Calculated properties

Within HSE06, Cr on C's site in Si2CN4 (Aea2) is found to have a nearest-neighbour Cr–N distance, charge state -1 of 1.68 Å, an off-centre displacement of the Cr atom at charge -1 of 0.84 Å, a nearest-neighbour Cr–N distance, charge state -2 of 1.69 Å, an off-centre displacement of the Cr atom at charge -2 of 1.15 Å, a nearest-neighbour Cr–N distance, charge state -4 of 1.74 Å and an off-centre displacement of the Cr atom at charge -4 of 1.27 Å.